When In6NP2As3 (space group No. 156) is calculated with r²SCAN, the lowest optical phonon at the zone centre (negative if imaginary) is 29.28 cm⁻¹.